[HSE06-D3(BJ)//r²SCAN+rVV10] anatase TiO₂(101), bare, reaction N2H4 → NHNH2* + H* (dissociative adsorption), periodic cell with a 1.16 nm² cross section (remark: not checked against measurements): adsorption energy before reaction (negative if bound) = -1.43 eV, reaction energy (from the separated reactants to the product) = -0.45 eV, reaction energy (from the separated reactants to the product, at the best site found) = -0.64 eV
[rev-vdW-DF2//r²SCAN+rVV10] (101) surface of α-cristobalite SiO₂ with 4.9 Q³ silanols per nm², reaction O-H* + LaCp3 → O-La(C5H5)2* + CpH (first ligand exchange), periodic cell with a 1.63 nm² cross section (remark: not checked against measurements): adsorption energy before reaction (negative if bound) = -1.46 eV, reaction energy (from the separated reactants to the separated products) = -0.28 eV, reaction energy (from the separated reactants to the separated products, at the best site found) = -0.93 eV, reaction energy (from the separated reactants to the adsorbed products, before desorption) = -1.24 eV, desorption energy of the gaseous product = 0.96 eV
[rev-vdW-DF2//r²SCAN+rVV10] H/Ge(001)-(2×1), reaction CH3(g) + H* → CH4(g) (abstraction by a radical) at a surface Ge atom, 2.56 nm² slab cell (remark: not checked against measurements): adsorption energy before reaction (negative if bound) = -0.13 eV, reaction energy (from the separated reactants to the separated products) = -1.73 eV, reaction energy (from the separated reactants to the adsorbed products, before desorption) = -1.84 eV, desorption energy of the gaseous product = 0.12 eV
[r²SCAN+rVV10] otherwise H-covered Si(001)-2×1, reaction SiH2Br2(g) → SiH2Br* + Br* (dissociative adsorption) at neighbouring atoms of two dimers in one row (bare Si and bare Si), 2.36 nm² cell (remark: not checked against measurements): adsorption energy before reaction (negative if bound) = -0.42 eV, reaction energy (from the separated reactants to the product) = -2.63 eV
[RPBE//r²SCAN+rVV10] bare IrO2(110), etch step CCl4(g) → CCl3 (on 1 Ir) + Cl (on 1 Ir), where the CCl3 is held only through its Cl, with no bond from its C to the surface (CCl4 breaking its C-Cl bond), 1.20 nm² cell (remark: not checked against measurements): adsorption energy before reaction (negative if bound) = -0.18 eV
[HSE06-D3(BJ)//r²SCAN+rVV10] 4H-SiC(000-1), with one F on each top C atom, etch step (*Si)3CF + F(g) → (*Si)2CF2 + *Si• (F• breaking the C-Si back bond, from the C side), 0.98 nm² cell (remark: not checked against measurements; on the hexagonally stacked one of this polytype's two terraces): adsorption energy before reaction (negative if bound) = -0.03 eV
[RPBE//r²SCAN+rVV10] bare Pt(111) surface, reaction H2O → OH* + H* (dissociative adsorption), 1.07 nm² slab cell (remark: not checked against measurements; its electronic state is in doubt): adsorption energy before reaction (negative if bound) = 0.05 eV, reaction energy (from the separated reactants to the product) = 0.83 eV, reaction energy (from the separated reactants to the product, at the best site found) = 0.94 eV
[rev-vdW-DF2//r²SCAN+rVV10] (110)-oriented InP with a clean surface, etch step CF4(g) → CF3 (on 1 P) + F (on 1 In) (CF4 breaking its C-F bond), lateral cell area of 1.47 nm² (remark: not checked against measurements): adsorption energy before reaction (negative if bound) = -0.16 eV, reaction energy (from the separated reactants to the product) = -0.50 eV
[ωB97M-V//r²SCAN+rVV10] β-ZrF₄ (100) facet, ligand transfer F* + CH3OH → OCH3* + HF, which hands OCH3 to a top Zr atom (originally bonded to 6 F), lateral cell area of 1.54 nm² (remark: not checked against measurements): adsorption energy before reaction (negative if bound) = -1.55 eV, reaction energy (from the separated reactants to the separated products) = -0.06 eV, reaction energy (from the separated reactants to the adsorbed products, before desorption) = -0.40 eV, desorption energy of the gaseous product = 0.33 eV
[HSE06-D3(BJ)//r²SCAN+rVV10 with a CCSD(T) cluster correction] β-Si3N4(0001) with 6.0 F and 6.0 NH per nm², etch step (*N)2(*NH)SiF + CF4(g) → (*N)2SiF2 + *NH(CF3) (CF4 breaking the Si-N back bond (to *NH)), 1.50 nm² cell (remark: not checked against measurements): adsorption energy before reaction (negative if bound) = -0.18 eV, reaction energy (from the separated reactants to the product) = 2.88 eV
[HSE06-D3(BJ)//r²SCAN+rVV10 with a ωB97M-V cluster correction] H-covered Si(001)-2×1, reaction CH3(g) + H* → CH4(g) (abstraction by a radical) at a surface Ge atom next to Ge, 2.36 nm² cell (remark: not checked against measurements): adsorption energy before reaction (negative if bound) = -0.15 eV, reaction energy (from the separated reactants to the separated products) = -1.57 eV, reaction energy (from the separated reactants to the adsorbed products, before desorption) = -1.71 eV, desorption energy of the gaseous product = 0.13 eV
[rev-vdW-DF2//r²SCAN+rVV10] bare Al(111) surface, reaction N2H4 → NHNH2* + H* (dissociative adsorption), 1.10 nm² slab cell (remark: not checked against measurements): adsorption energy before reaction (negative if bound) = -0.85 eV, reaction energy (from the separated reactants to the product) = -1.18 eV
[HSE06-D3(BJ)//r²SCAN+rVV10] H-covered InN(000-1), reaction AlCH3(g) + H* → AlH(CH3)* (insertion in a surface bond) at a surface N atom, H on three top atoms in four, 1.30 nm² cell (remark: not checked against measurements): adsorption energy before reaction (negative if bound) = -2.70 eV, reaction energy (from the separated reactants to the product) = -2.81 eV
[HSE06-D3(BJ)//r²SCAN+rVV10] diamond(111) fully terminated by H, one per top-layer C atom, etch step (*C)3CH + F(g) → (*C)3C• + HF(g) (F• taking H), lateral cell area of 0.88 nm² (remark: not checked against measurements; its electronic state is in doubt; the gas has taken charge in one state, which semilocal DFT tends to put too low): adsorption energy before reaction (negative if bound) = -0.91 eV
[HSE06-D3(BJ)//r²SCAN+rVV10] hydroxylated wurtzite ZnO(101̄0) with 3.0 terminal OH, 3.0 bridging OH and 3.0 H₂O per nm², reaction O-H* + AlMe2(OiPr) → O-AlMe(OiPr)* + CH4 (first ligand exchange), 1.34 nm² slab cell (remark: not checked against measurements): adsorption energy before reaction (negative if bound) = -2.17 eV, reaction energy (from the separated reactants to the separated products) = -1.82 eV, reaction energy (from the separated reactants to the separated products, at the best site found) = -3.43 eV, reaction energy (from the separated reactants to the adsorbed products, before desorption) = -2.08 eV, desorption energy of the gaseous product = 0.26 eV
[rev-vdW-DF2//r²SCAN+rVV10] hydroxyl-terminated α-Al₂O₃(0001), 15.3 bridging OH per nm², reaction O-Co(C5H5)* + H2O → O-Co(OH)* + CpH (co-reactant's ligand exchange; following O-H* + CoCp2 → O-Co(C5H5)* + CpH; the grafted Co is bonded to one O and two OH of the surface), 1.37 nm² slab cell (remark: not checked against measurements; the reference surface isn't in its lowest form; the reference surface relaxed to a lower form; the surface rearranged as it relaxed): adsorption energy before reaction (negative if bound) = -0.64 eV, reaction energy (from the separated reactants to the separated products) = 0.79 eV, reaction energy (from the separated reactants to the adsorbed products, before desorption) = 0.23 eV, desorption energy of the gaseous product = 0.57 eV
[ωB97M-V//r²SCAN+rVV10] AlN(101̄0) with Al-NH₂ and N-H surface groups, one on each top Al and N atom, reaction N-AlMe2* + NH2 → N-AlMe(NH2)* + Me (ligand's substitution by a radical; following N-H* + AlMe3 → N-AlMe2* + CH4; the grafted Al is bonded to one N and one NH2 of the surface), 0.93 nm² slab cell (remark: not checked against measurements): adsorption energy before reaction (negative if bound) = -0.33 eV, reaction energy (from the separated reactants to the separated products) = -1.21 eV, reaction energy (from the separated reactants to the adsorbed products, before desorption) = -1.42 eV, desorption energy of the gaseous product = 0.21 eV
[r²SCAN+rVV10] hydroxylated bixbyite Y2O3(111), with 3.1 bridging OH per nm², reaction O-H* + Y(MeCp)3 → O-Y(MeCp)2* + MeCpH (first ligand exchange), 1.94 nm² cell (remark: not checked against measurements): adsorption energy before reaction (negative if bound) = -1.63 eV, reaction energy (from the separated reactants to the separated products) = -0.14 eV, reaction energy (from the separated reactants to the separated products, at the best site found) = -0.99 eV, reaction energy (from the separated reactants to the adsorbed products, before desorption) = -1.11 eV, desorption energy of the gaseous product = 0.97 eV
[HSE06-D3(BJ)//r²SCAN+rVV10] bare amorphous HfO2, reaction HfCl4 → HfCl3* + Cl* (dissociative adsorption), 1.19 nm² cell (remark: not checked against measurements; includes a rearrangement of the surface; one patch of a glass that a learned potential made): adsorption energy before reaction (negative if bound) = -3.67 eV
[RPBE//r²SCAN+rVV10] bare InAs(110), etch step COF2(g) → COF (on 1 As) + F (on 1 In) (COF2 breaking its C-F bond), 1.57 nm² cell (remark: not checked against measurements): adsorption energy before reaction (negative if bound) = 0.06 eV, reaction energy (from the separated reactants to the product) = -0.47 eV
[rev-vdW-DF2//r²SCAN+rVV10] clean GaP(110), reaction Ga(C2H5)3(g) → Ga(C2H5)2* + C2H5* (dissociative adsorption; Ga(C2H5)2 goes to the P atom and C2H5 to the Ga atom) at two bonded surface atoms (bare Ga and bare P), 1.25 nm² cell (remark: not checked against measurements): adsorption energy before reaction (negative if bound) = -1.31 eV, reaction energy (from the separated reactants to the product) = -1.60 eV
[rev-vdW-DF2//r²SCAN+rVV10] hydroxylated rutile SnO2(110), with 4.7 terminal OH and 4.7 bridging OH per nm², reaction O-H* + Ga(NMe2)3 → O-Ga(NMe2)2* + HNMe2 (first ligand exchange), 1.29 nm² cell (remark: not checked against measurements; charge probably enters the slab's conduction band, so it's sensitive to the k-mesh and method; sensitive to the slab's thickness): adsorption energy before reaction (negative if bound) = -1.34 eV
[ωB97M-V//r²SCAN+rVV10] H-covered GaN(000-1), reaction InCH3(g) + H* → InH(CH3)* (insertion in a surface bond) at a surface N atom, H on three top atoms in four, 1.05 nm² cell (remark: not checked against measurements): adsorption energy before reaction (negative if bound) = -1.23 eV, reaction energy (from the separated reactants to the product) = -0.92 eV